Computed values

HSE06 predicts that Ti_i in a-O66.67Zr33.33 (mean across sites) (remark: this method failed its lab check; a learned potential made the glass) has a transition level above valence band (+1/0) of 4.52 eV and a transition level below conduction band (+1/0) of 0.69 eV.

r²SCAN gives Cu_i in a-O62.5Al25Si12.5 (site-mean value, electron chemical potential at the VBM, atomic chemical potential from face-centered cubic Cu) (remark: the same calculation in HSE06 failed its lab check; a learned potential made the glass) a formation energy (charge +2) of -1.37 eV, a formation energy (charge +1) of -0.82 eV, a formation energy (charge 0) of 2.90 eV and a formation energy (charge -1) of 5.68 eV.